DFT results

Calculations on an O atom (bonded to 2 Ga and 1 Zn; 2.92 Å from the defect) at an O vacancy (charge 0; the missing O was bonded to 3 Ga; nearest metals Ga at 1.6 Å, Ga at 1.8 Å, Ga at 2.4 Å, Zn at 2.7 Å and Ga at 3.5 Å) in amorphous phase of In-Ga-Zn-O with 1:2:1 cation stoichiometry with HSE06 on r2SCAN geometries (remark: such values missed their lab check; a learned potential made the glass) yield a quadrupole coupling C_Q of ¹⁷O of 4.94 MHz.